Computed values

compound & symmetry & system & functional & remark & result \\
\hline
Hg4Te3Se & P-43m & Sb substituting for Te, 8.33% Sb & rSCAN & - & computed energy gap between occupied and unoccupied states 0.000 eV \\
InAs & Cmc2$_{1}$ & under +1.2% of biaxial strain in the (11-20) plane & AM05 & doubtful: the k-points may have missed a band edge, or a crossing of bands & computed energy gap between occupied and unoccupied states 0.020 eV \\
LiH & Fm-3m & Mn substituting for Li, 1 in 27 & PBEsol0 & - & computed energy gap between occupied and unoccupied states 2.982 eV \\
ordered Sn$_{0.375}$Si$_{0.125}$Ge$_{0.5}$ & Cm & neutral Sn vacancy (site 2 of 3), 32-atom cell & r2SCAN+rVV10 & - & computed energy gap between occupied and unoccupied states 0.000 eV \\
ordered Cd$_{0.75}$Hg$_{0.25}$Se$_{0.5}$Te$_{0.5}$ & Pmm2 & under -1% of biaxial strain in the (001) plane ({001} on the underlying tetragonal axes) & vdW-DF-cx & - & computed energy gap between occupied and unoccupied states 0.049 eV \\
open-framework Si (Si24) & Cmcm & neutral Si vacancy (site 2 of 3), 36-atom cell & HSE06 & - & computed energy gap between occupied and unoccupied states 0.000 eV; highest spin magnetic moment among all atomic sites 0.185 μ_B \\
InAl$_{5}$N$_{6}$ & P3m1 & Ge substitutional on Al (site 1 of 5), 20% Ge & PBEsol & - & computed energy gap between occupied and unoccupied states 0.000 eV \\
stannite Cu2HgGeS4 & I-42m & Ag substituting for Cu, 1 in 8 & WC & - & computed energy gap between occupied and unoccupied states 0.000 eV \\
Sn$_{3}$S$_{2}$Se$_{4}$ & P3m1 & Nb substitutional on Sn (site 2 of 3), 1 in 12 & PBE+D3(BJ) & - & computed energy gap between occupied and unoccupied states 0.000 eV \\
WMoO6 & P4mm & N substituting for O (next to 1 W), 16.7% N & PBE & - & computed energy gap between occupied and unoccupied states 0.000 eV \\
CdO & Cmc2$_{1}$ & In substitutional on Cd, under +1% of biaxial strain in the (11-20) plane, 25% In & PBEsol & - & computed energy gap between occupied and unoccupied states 0.000 eV \\
ordered Ge$_{0.75}$Si$_{0.25}$ & P3m1 & B substitutional on Si (site 1 of 2), 1 in 8 & GFN1-xTB (tight binding) & - & computed energy gap between occupied and unoccupied states 0.000 eV \\
ordered PbS$_{0.5}$Se$_{0.5}$ & P2/m & neutral Se vacancy (site 2 of 2), 24-atom cell & PBE & - & computed energy gap between occupied and unoccupied states 0.000 eV \\
NiO$_{8}$ICl & R3 & N substitutional on O (site 2 of 4), 1 in 24 & LDA & - & computed energy gap between occupied and unoccupied states 0.219 eV \\
ordered Ge$_{0.25}$Si$_{0.75}$ & Cm & B substitutional on Si (site 2 of 9), 11.1% B & r2SCAN & - & computed energy gap between occupied and unoccupied states 0.000 eV \\
trirutile Ta$_{2}$VO$_{6}$ & - & - & PW91 & not the ground state & computed energy gap between occupied and unoccupied states 0.000 eV \\
BiSb$_{5}$Se$_{3}$Te$_{6}$ & P1 & Si substitutional on Sb (site 5 of 5), 1 in 10 & rVV10 & - & computed energy gap between occupied and unoccupied states 0.000 eV \\
Sr$_{2}$CN$_{2}$Cl$_{2}$ & C2/m & S substitutional on N, 25% S & PBE0@PBE & - & computed energy gap between occupied and unoccupied states 2.775 eV; total magnetic moment per cell 1 μ_B; highest spin magnetic moment among all atomic sites 0.127 μ_B \\
ordered InP$_{0.25}$As$_{0.5}$Sb$_{0.25}$ & Amm2 & Sn substitutional on As, 25% Sn & PBE+D3(BJ) & - & computed energy gap between occupied and unoccupied states 0.000 eV \\
CoCl$_{2}$ & - & neutral antisite Co on the Cl sublattice in a sheet, 36-atom cell & PBE & - & computed energy gap between occupied and unoccupied states 0.135 eV \\
Sn$_{2}$Si$_{5}$Ge$_{7}$ & Cm & In substitutional on Si (site 3 of 3), 1 in 10 & LDA & - & computed energy gap between occupied and unoccupied states 0.000 eV \\
Hf2Zr2SnS10 & P-3m1 & neutral Zr-on-Hf antisite, 45-atom cell & HSE06@PBE & - & computed energy gap between occupied and unoccupied states 1.692 eV \\
In8TeSeS6 & Cm & Sn substituting for In (site 2 of 6), 12.5% Sn & PBE & - & computed energy gap between occupied and unoccupied states 0.000 eV \\
In3AlN4 & Pm & C substituting for N (next to 1 Al and 3 In), 1 in 16 & r2SCAN+D4 & - & computed energy gap between occupied and unoccupied states 0.150 eV \\
GaAlAsSb & P3m1 & In substituting for Al, 1 in 9 & PBEsol & - & computed energy gap between occupied and unoccupied states 0.000 eV \\
w-BN & - & neutral interstitial B, 48-atom cell & PBE0@PBE & - & computed energy gap between occupied and unoccupied states 2.505 eV; total magnetic moment per cell 1 μ_B; highest spin magnetic moment among all atomic sites 0.151 μ_B \\
6R-CaGe$_{2}$ & R$\bar{3}$m & neutral Ca vacancy, 24-atom cell & r2SCAN & - & computed energy gap between occupied and unoccupied states 0.000 eV \\
K$_{2}$Ga$_{3}$ & I4/mmm & Hg substitutional on Ga (4-fold site), 16.7% Hg & revPBE+D3(BJ) & - & computed energy gap between occupied and unoccupied states 0.000 eV \\
ordered Sn$_{0.125}$Ge$_{0.875}$ & Pmm2 & neutral antisite Sn on the Ge sublattice (site 3 of 7), 32-atom cell & PBE & - & computed energy gap between occupied and unoccupied states 0.000 eV \\
InS & - & Ge substitutional on In in a sheet, 25% Ge & LDA & - & computed energy gap between occupied and unoccupied states 0.000 eV \\
BeCo2O3 & Imm2 & neutral Be vacancy, 30-atom cell & PBE & doubtful & computed energy gap between occupied and unoccupied states 0.092 eV \\
half-Heusler LaPtBi & F-43m & neutral Bi interstitial, 24-atom cell & r2SCAN+rVV10 & - & computed energy gap between occupied and unoccupied states 0.000 eV \\